Compound, Space group, Theory, Result
alpha-Na3UO4, -, r2SCAN+U shifted to the HSE06 gap, RI at 589 nm (vibration direction 10° from a) 1.77; refractive index along the b axis at 589 nm 1.87; refractive index at 589 nm for light polarized nearly perpendicular to the ab plane 1.88
Sr6Bi3P, P21/c, r2SCAN+rVV10, elastic stiffness C46 -1.6 GPa
rhombohedral Mg2Cu3Zn, "R-3m, No. 166", r2SCAN meta-GGA, unscreened free-carrier plasma energy ħω_p 7.60 eV; smallest principal Drude plasma energy ħω_p 7.31 eV; lowest volume plasmon energy Ep 12.24 eV; plasmonic figure of merit −ε′/ε″ at 633 nm 1.5; solar absorptivity of the opaque material 23 %; visible light transmission (VLT) through a 10 nm film 34 %
cubic VCoRhZn, "F-43m, No. 216", r2SCAN meta-GGA, formation energy from the elements -0.32 eV atom⁻¹